{"compound": "reaction Ti(CH3)* → Ti* + CH3* on Si/Ti-terminated C54-TiSi2(131) (axes a < b < c)", "method": "r2SCAN+rVV10//rev-vdW-DF2", "remark": "the same calculation in rev-vdW-DF2 missed its lab check", "energy barrier for the surface reaction from the adsorbed initial state [eV]": 0.97}
{"compound": "reaction Ir(CH2CHCHCH2)(Cp)* → Ir(CH2CHCHCH2)* + (Cp)* on Ir(211) precovered with 7.7 CO per nm²", "system": "periodic surface cell of 1.82 square nanometres", "method": "rev-vdW-DF2", "remark": "this method missed its lab check on clean surfaces' barriers; the barrier may be too high, as the path starts above the reactants' lowest state; DFT didn't follow the whole path", "energy barrier for the surface reaction from the adsorbed initial state [eV]": 2.07, "saddle-point energy with respect to the gaseous reactant [eV]": -0.80}
{"compound": "reaction TiI4* → TiI3* + I* on Al-terminated γ-TiAl(110) precovered with 3.7 CH3CH(CH2)CH3 per nm²", "system": "periodic surface cell of 1.37 square nanometres", "method": "optB88-vdW//rev-vdW-DF2", "remark": "the same calculation in rev-vdW-DF2 missed its lab check on clean surfaces' barriers; the surface itself rearranges; an adsorbed state may be short-lived; the layer rearranges into a higher form than its reference, and a lower one may exist; may include a further rebuilding of the surface; DFT didn't follow the whole path", "energy barrier for the surface reaction from the adsorbed initial state [eV]": 1.56}
{"compound": "loss of the Cp ligand from surface-bound AlH2Cp, with AlH2 and Cp both left adsorbed, on Al/Co-terminated CoAl(110)", "method": "RPBE//rev-vdW-DF2", "remark": "an adsorbate's ring lies on the surface, and has nearly left its metal; the program warned about an electronic state", "energy barrier for the surface reaction from the adsorbed initial state [eV]": 0.48}
{"compound": "the reaction AlHI* → AlH* + I* on Al-terminated Ni2Al3(10-11)", "method": "rev-vdW-DF2", "remark": "this method missed its lab check; the saddle has no imaginary mode on a rigid slab", "energy barrier for the surface reaction from the adsorbed initial state [eV]": 0.17}
{"compound": "cleavage of hydrogen from surface-bound CH2NH2, with CH2NH and H both staying adsorbed, on Mo5Si3(110) terminated by silicon", "method": "RPBE//rev-vdW-DF2", "energy barrier for the surface reaction from the adsorbed initial state [eV]": 1.17}
{"compound": "dissociation of adsorbed WOCl4 into adsorbed WOCl3 and Cl on O-covered, Si-terminated tetragonal WSi2(112) (12.1 O nm⁻²)", "system": "periodic surface cell of 1.24 square nanometres", "method": "r2SCAN+rVV10//rev-vdW-DF2", "remark": "the same calculation in rev-vdW-DF2 missed its lab check on clean surfaces' barriers; the surface itself rearranges; it may split as it lands; the barrier may be far too high, as the path may not begin at the reactant's lowest pose; the layer rearranges into a higher form than its reference, and a lower one may exist; may include a further rebuilding of the surface; a lower path, on which other bonds change too, may exist", "energy barrier for the surface reaction from the adsorbed initial state [eV]": 1.31}
{"compound": "Al(N(CH3)2)2(Cp)* → Al(N(CH3)2)2* + (Cp)* on the Al/Rh-terminated RhAl(110) surface", "method": "rev-vdW-DF2", "remark": "this method missed its lab check; an adsorbate's ring lies on the surface, and has nearly left its metal; an earlier saddle may be higher", "energy barrier for the surface reaction from the adsorbed initial state [eV]": 0.08}
{"compound": "reaction chd* → cyclo[CH2CHCHCHCHCH]* + H* on Al/Ru-terminated RuAl(110)", "system": "chd: 1,3-cyclohexadiene", "method": "rev-vdW-DF2", "remark": "this method missed its lab check", "energy barrier for the surface reaction from the adsorbed initial state [eV]": 0.17, "saddle-point energy with respect to the gaseous reactant [eV]": -1.96}
{"compound": "reaction Hf(MeCp)2(NH2)* → Hf(MeCp)2(NH)* + H* on Hf/N-terminated HfN(100)", "method": "r2SCAN+rVV10//rev-vdW-DF2", "remark": "the same calculation in rev-vdW-DF2 missed its lab check", "energy barrier for the surface reaction from the adsorbed initial state [eV]": 1.36}
{"compound": "the reaction Al(acac)(CH3)2* → Al(CH3)2* + acac* on Co(0001)", "system": "acac: acetylacetonate", "method": "r2SCAN+rVV10//rev-vdW-DF2", "remark": "the same calculation in rev-vdW-DF2 missed its lab check; its magnetic state may differ from rev-vdW-DF2's; a lower path, on which other bonds change too, may exist; only an estimate, as no saddle converged; further bonds break past the saddle", "energy barrier for the surface reaction from the adsorbed initial state [eV]": 1.36, "saddle-point energy with respect to the gaseous reactant [eV]": -0.15}
{"compound": "the reaction Rh(CH2CHCHCH2)* → Rh* + CH2CHCHCH2* on Rh(100)", "method": "rev-vdW-DF2", "remark": "this method missed its lab check", "energy barrier for the surface reaction from the adsorbed initial state [eV]": 0.29}
{"compound": "dissociation of adsorbed CO into C* and O* on Si-terminated NbSi2(10-12) precovered with 13.7 Si atoms nm⁻²", "system": "periodic surface cell of 1.53 square nanometres", "method": "r2SCAN+rVV10//rev-vdW-DF2", "remark": "the same calculation in rev-vdW-DF2 missed its lab check on clean surfaces' barriers; the surface itself rearranges; the layer has a lower arrangement that the search missed", "energy barrier for the surface reaction from the adsorbed initial state [eV]": 0.91}
{"compound": "SiH2I2* → SiHI2* + H* step on Si-terminated CoSi2(111) at an N,N'-diisopropylacetamidinate (iPr-amd) precoverage of 1.3 nm⁻²", "system": "1.49 nm² cell, iPr-amd: N,N'-diisopropylacetamidinate", "method": "rev-vdW-DF2", "remark": "this method missed its lab check on clean surfaces' barriers; the barrier may be too low, as DFT didn't follow the whole path", "energy barrier for the surface reaction from the adsorbed initial state [eV]": 0.53, "E_a of the reverse step, with the products adsorbed apart as the reference [eV]": 1.45, "saddle-point energy with respect to the gaseous reactant [eV]": -0.01}
{"compound": "surface reaction Mo((CH3)3CN)2Cl2(a) → Mo((CH3)3CN)Cl2(a) + (CH3)3CN(a) on Mo(110) with a preadsorbed Si density of 11.4 nm⁻²", "system": "periodic surface cell of 1.75 square nanometres", "method": "r2SCAN+rVV10//rev-vdW-DF2", "remark": "the same calculation in rev-vdW-DF2 missed its lab check on clean surfaces' barriers; the surface itself rearranges; an adsorbed state may be short-lived; the barrier may be too high, as the path starts above the reactants' lowest state", "energy barrier for the surface reaction from the adsorbed initial state [eV]": 0.92}
{"compound": "reaction Ni(Me-amd)2* → Ni(Me-amd)* + Me-amd* on Ni/Si-terminated NiSi(111) precovered with 2.6 H per nm²", "system": "1.54 nm² cell, Me-amd: N,N'-dimethylacetamidinate", "method": "RPBE//rev-vdW-DF2", "remark": "the saddle has no imaginary mode on a rigid slab", "energy barrier for the surface reaction from the adsorbed initial state [eV]": 0.32, "saddle-point energy with respect to the gaseous reactant [eV]": -1.59, "ΔE_a,app (covered − clean), with gas-phase reference states [eV]": 0.62}